[r2SCAN meta-GGA] Mn at the Σ5 (210)[001] symmetric tilt grain boundary in bcc Mo, 1.13 solute atoms per nm² (remark: this method missed its lab check): most negative segregation energy among the sites, from the most stable site in bulk Mo (negative = attractive) = -0.46 eV